Computed values

LiBa2Rh [R3m]; DFT (PBEsol); phonon-limited resistivity at 300 K along the best direction: 55.38 μΩ cm; ratio of the highest to the lowest resistivity by direction: 1.25; phonon-limited resistivity at 77 K by Ziman's formula: 14.70 μΩ cm; rise of the phonon-limited resistivity with temperature at 300 K: 0.342 % per K; Drude lifetime of the electrons at 300 K: 22.7 fs; plasma energy in PBEsol: 1.84 eV